crystal, symmetry, method, average net Bader charge per La atom [e], average net Bader charge per Ir atom [e], average net Bader charge per As atom [e]
LaIr2As2, P4/nmm, DFT (r2SCAN), 1.61, -0.72, -0.08